First-principles data

pseudomorphic Cu on Ni(111) (2 monolayers) was studied in r²SCAN+rVV10 (remark: the program warned about an electronic state), where its Φ equals 5.05 eV, its shortest interfacial bond length to substrate Ni equals 2.50 Å, its Bader atomic charge averaged over the first layer equals 0.03 e, its absolute value of the Hirshfeld-projected spin moment per atom, top layer equals 0.00 Bohr magnetons and its εd − EF (top layer) equals -2.71 eV.